{"formula": "Ge vacancy near the SiO2/Si0.75Ge0.25(110) interface (Si0.75Ge0.25 strained to Si)", "case": "depth in Si0.75Ge0.25 = 6.8 Å relative to interface 1, first-shell neighbours 1×Ge, 3×Si", "xc": "HISS", "remark": "one site in one model; a nearby site is lower; a lower state of another sort isn't counted; the same calculation in HSE06 missed its lab check", "thermodynamic charge-state transition energy (0/-1) from the valence band top of Si0.75Ge0.25 [eV]": 0.66, "thermodynamic charge-state transition energy (-1/-2) from the valence band top of Si0.75Ge0.25 [eV]": 0.86}